Calculated properties

| crystal | space group | functional | result |
|---|---|---|---|
| IrMgLa2 | Fm-3m, no. 225 | DFT (PBE) | mass density 7.92 g/cc; E_hull (compound itself excluded from the hull) 208 meV/atom; atomization energy per atom 4.62 eV atom⁻¹; electronic DOS g(EF) 0.64 per eV per atom |
| AlAcN2 | Cmce, no. 64 | r2SCAN+rVV10 | mass density 7.77 g/cc; E_hull (compound itself excluded from the hull) 71 meV/atom; atomization energy per atom 5.79 eV atom⁻¹ |
| Dy5Na3Cl18 | P3, no. 143 | DFT (r2SCAN) | mass density 4.26 g/cc; E_hull (compound itself excluded from the hull) 25 meV/atom |
| VHgO3 | P-1, no. 2 | r2SCAN+rVV10 | mass density 7.09 g/cc; E_hull (compound itself excluded from the hull) -22 meV/atom; atomization energy per atom 4.76 eV atom⁻¹ |
| In2Pt8P | P4/mmm, no. 123 | DFT (r2SCAN) | mass density 17.28 g/cc; E_hull (compound itself excluded from the hull) 0 meV/atom; atomization energy per atom 5.36 eV atom⁻¹; electronic DOS g(EF) 0.46 per eV per atom |
| Be8Na5RbO11 | P-1, no. 2 | DFT (r2SCAN) | mass density 2.77 g/cc; E_hull (compound itself excluded from the hull) -4 meV/atom; atomization energy per atom 5.14 eV atom⁻¹ |
| Tl2Zn3O4 | C2/c | r2SCAN+rVV10 | mass density 8.20 g/cc; E_hull (compound itself excluded from the hull) 101 meV/atom; atomization energy per atom 3.59 eV atom⁻¹ |
| Ru2NiCsAs3 | Immm, no. 71 | r2SCAN+rVV10 | mass density 6.02 g/cc; atomization energy per atom 4.48 eV atom⁻¹; electronic DOS g(EF) 0.287 per eV per atom |
| Ba2LiNaH6 | Fm-3m, no. 225 | DFT (r2SCAN) | mass density 3.71 g/cc; E_hull (compound itself excluded from the hull) 13 meV/atom; atomization energy per atom 2.62 eV atom⁻¹ |
| SnRhTe2 | R-3m, no. 166 | BEEF-vdW | mass density 7.53 g/cc; electronic DOS g(EF) 0.68 per eV per atom |
| orthorhombic RuScSi | - | DFT (r2SCAN) | mass density 6.04 g/cc; E_hull (compound itself excluded from the hull) 33 meV/atom; atomization energy per atom 5.93 eV atom⁻¹; electronic DOS g(EF) 0.83 per eV per atom |
| Cd2BaI6 | Cmmm, no. 65 | r2SCAN+rVV10 | mass density 4.71 g/cc; atomization energy per atom 2.57 eV atom⁻¹ |